According to HSEsol+SOC, Ba5Ga5Sn in P-6m2 (+3.6% biaxial strain in the (0001) plane) has a computed band-gap energy of 0.00 eV.

According to mBJ, tetragonal Na₄O₅Se in I4 (keeping the Na₄TeO₅ lattice) has a computed lowest direct bandgap of 4.399 eV.

According to SCAN+rVV10, monoclinic C₇H₆N₂ in P2₁ (at a pressure of 0.5 GPa) (remark: doubtful) has a harmonic mean of the directional hole effective masses of 5.759 mₑ.

According to HSE06, orthorhombic K₂LiP in Cmcm has a mean atomic volume of 28.6 Å^3/atom.

At the r²SCAN+D4 level, CsInZnSe2 in Cmme (remark: doubtful) shows a harmonic mean of the directional hole effective masses of 0.143 mₑ.

At the GFN1-xTB (tight binding) level, rhombohedral Pb₇SSe₄Te₂ in R3̄m shows a mean atomic volume of 26.6 Å^3/atom.

At the PBEsol+DMFT level, hexagonal titanium carbide (TiC) in P6₃/mmc shows a largest paramagnetic-state d-shell local moment at long times of 0.061 μB, a largest instantaneous d-shell moment m_inst of 1.466 μB and a mass enhancement m*/m of 1.056.

According to HSE06, monoclinic Bi₄Ni₃PdZr₃ in Pm has an average DOS within approximately ±0.4 eV of the Fermi level of 0.321 states/eV per atom.

At the HSE06 level, MnFe8Co2Ni in Pmm2 (on the lattice of MnFe8Pt2Ni) (remark: doubtful: the cell isn't fully relaxed) shows a total magnetic moment per atom of 2.81 μ_B/atom.

According to SCAN, orthorhombic Hg₂Pb₂S₃Te in Pmmm (remark: doubtful: it includes the strain energy of another functional's geometry) has a formation energy from the elements of -0.24 eV/atom.

At the WC level, hexagonal CaNi₃Si₂ in P6/mmm (-1% (101̄0) biaxial strain) shows an average DOS within approximately ±0.2 eV of the Fermi level of 0.622 states/eV per atom.

At the r²SCAN+D3(BJ) level, triclinic C₆H₈In₂O₄ in P1̄ shows a bulk modulus B_0 of 25 GPa.